Simulation summary

FeCo₂NiB₄ (Pm), -4.5% (100) biaxial strain by revPBE → electronic DOS in a window of about ±0.2 eV centered on the Fermi energy 0.280 states/eV per atom, spin polarization near EF -19.51 %, maximum local spin moment 0.388 Bohr magnetons
MoReS₄, 2D sheet by PBEsol → electronic DOS in a window of about ±0.2 eV centered on the Fermi energy 0.504 states/eV per atom
Hf₄CN₃ (Pm3̄m), +1% (001) biaxial strain by PBEsol → electronic DOS in a window of about ±0.2 eV centered on the Fermi energy 0.273 states/eV per atom, energy difference ΔE with respect to the unstrained lattice 4.488 meV per atom, average in-plane normal stress (+ tensile, − compressive) 6.388 GPa
HfSnSe4 (P4/mmm), at 1 GPa by PBEsol → electronic DOS in a window of about ±0.2 eV centered on the Fermi energy 0.585 states/eV per atom
rock-salt zinc telluride (Fm3̄m) by LDA → electronic DOS in a window of about ±0.2 eV centered on the Fermi energy 0.529 states/eV per atom, mean Fermi velocity ⟨vF⟩ 6.355 10⁵ m/s
InGaNAs (P3m1) by r2SCAN → electronic DOS in a window of about ±0.2 eV centered on the Fermi energy 0.215 states/eV per atom
L12 La3In (Pm-3m), +1% biaxial strain in the (110) plane by PBE → electronic DOS in a window of about ±0.2 eV centered on the Fermi energy 1.479 states/eV per atom, energy difference ΔE with respect to the unstrained lattice 1.469 meV per atom, average in-plane normal stress (+ tensile, − compressive) 0.678 GPa
half-Heusler DyPtBi, +0.5% (001) biaxial strain by PBE (remark: doubtful: the cells may be in different spin or electronic states, so their differences needn't come from the stated change) → electronic DOS in a window of about ±0.2 eV centered on the Fermi energy 2.539 states/eV per atom, mean Fermi velocity ⟨vF⟩ 0.619 10⁵ m/s, spin polarization near EF -90.48 %, maximum local spin moment 4.734 Bohr magnetons, energy difference ΔE with respect to the unstrained lattice -13.56 meV per atom, average in-plane normal stress (+ tensile, − compressive) 0.508 GPa
211 MAX phase Nb₂AlC, -3% (112̄0) biaxial strain by PBEsol → electronic DOS in a window of about ±0.2 eV centered on the Fermi energy 0.386 states/eV per atom
B2 MgLa (Pm3̄m) by PBE+D3(BJ) → electronic DOS in a window of about ±0.2 eV centered on the Fermi energy 1.003 states/eV per atom, mean Fermi velocity ⟨vF⟩ 3.777 10⁵ m/s
NaCl-type gallium phosphide by revPBE → electronic DOS in a window of about ±0.2 eV centered on the Fermi energy 0.531 states/eV per atom, mean Fermi velocity ⟨vF⟩ 8.078 10⁵ m/s
TaHfSi₂ (Pmmn) by PBEsol → electronic DOS in a window of about ±0.2 eV centered on the Fermi energy 0.415 states/eV per atom
PtAl₃ (R3̄m), with the lattice vectors of NiAl₃ by LDA (VWN) → electronic DOS in a window of about ±0.2 eV centered on the Fermi energy 0.309 states/eV per atom, mean Fermi velocity ⟨vF⟩ 7.606 10⁵ m/s
ordered Ta₀.₅Nb₀.₅P (Pmc2₁) by revPBE → electronic DOS in a window of about ±0.2 eV centered on the Fermi energy 0.418 states/eV per atom
In₂GaNAs₂ (P3m1) by r2SCAN → electronic DOS in a window of about ±0.2 eV centered on the Fermi energy 0.095 states/eV per atom
La₂TiFeO₆ (P4/mmm) by PBE → electronic DOS in a window of about ±0.2 eV centered on the Fermi energy 0.306 states/eV per atom, spin polarization near EF -41.54 %, maximum local spin moment 2.816 Bohr magnetons
TiNbAlC (P3̄m1), +2.4% strain applied along the [11̄00] axis by PBE (remark: doubtful: the k-mesh, or the interpolation on it, may be too coarse) → electronic DOS in a window of about ±0.2 eV centered on the Fermi energy 0.326 states/eV per atom
IrPtAl2 (P4/mmm) by RPBE → electronic DOS in a window of about ±0.2 eV centered on the Fermi energy 0.395 states/eV per atom, mean Fermi velocity ⟨vF⟩ 5.401 10⁵ m/s
SnGe (F-43m) by PBE (remark: doubtful) → electronic DOS in a window of about ±0.2 eV centered on the Fermi energy 0.058 states/eV per atom
ordered Ta₀.₅Nb₀.₅C (R3̄m), (0001)-plane biaxial strain: +2.25%, cell clamped out of plane by LDA → electronic DOS in a window of about ±0.2 eV centered on the Fermi energy 0.347 states/eV per atom, mean Fermi velocity ⟨vF⟩ 7.299 10⁵ m/s, energy difference ΔE with respect to the unstrained lattice 24.68 meV per atom, average in-plane normal stress (+ tensile, − compressive) 16.62 GPa
LiZrAu2 (Fm-3m), at 2 GPa by PBE → electronic DOS in a window of about ±0.2 eV centered on the Fermi energy 0.687 states/eV per atom, mean Fermi velocity ⟨vF⟩ 4.914 10⁵ m/s
hexagonal close-packed lutetium, 2 GPa by vdW-DF2 → electronic DOS in a window of about ±0.2 eV centered on the Fermi energy 1.726 states/eV per atom
Mo₂Ni₃Ag₃ (Pm), under +3% shear between [010] and [100] by PBEsol → electronic DOS in a window of about ±0.2 eV centered on the Fermi energy 0.843 states/eV per atom, energy difference ΔE with respect to the unstrained lattice 2.158 meV per atom, τ 1.649 GPa
Al₄C₂Ge (R3m) by SCAN → electronic DOS in a window of about ±0.2 eV centered on the Fermi energy 0.245 states/eV per atom
TlLi₂CuS₂ (P6̄m2) by r2SCAN → electronic DOS in a window of about ±0.2 eV centered on the Fermi energy 0.126 states/eV per atom
VNiF (R3m), -0.75% (0001) biaxial strain by PBEsol → electronic DOS in a window of about ±0.2 eV centered on the Fermi energy 0.881 states/eV per atom, mean Fermi velocity ⟨vF⟩ 2.847 10⁵ m/s, energy difference ΔE with respect to the unstrained lattice 0.888 meV per atom, average in-plane normal stress (+ tensile, − compressive) -2.490 GPa
TiHf₃C₃N (R3m), +0.5% (0001) biaxial strain by PBEsol → electronic DOS in a window of about ±0.2 eV centered on the Fermi energy 0.193 states/eV per atom, energy difference ΔE with respect to the unstrained lattice 0.974 meV per atom, average in-plane normal stress (+ tensile, − compressive) 2.836 GPa
ZrMoN₂ (P6₃/mmc), 4 GPa by PBEsol → electronic DOS in a window of about ±0.2 eV centered on the Fermi energy 0.602 states/eV per atom
GaB₃As₂Sb₂ (P3m1), -1.6% strain applied along the [0001] axis by PBE → electronic DOS in a window of about ±0.2 eV centered on the Fermi energy 0.047 states/eV per atom
WOS (Cmmm), +2% strain applied along the [100] axis by optB86b-vdW → electronic DOS in a window of about ±0.2 eV centered on the Fermi energy 0.340 states/eV per atom, energy difference ΔE with respect to the unstrained lattice 6.810 meV per atom, σ_uniaxial (tensile > 0) 7.924 GPa
ZrPtAs2Br2 (Pm) by rev-vdW-DF2 → electronic DOS in a window of about ±0.2 eV centered on the Fermi energy 0.255 states/eV per atom
WRuSi (F4̄3m) by PBEsol (remark: doubtful) → electronic DOS in a window of about ±0.2 eV centered on the Fermi energy 0.082 states/eV per atom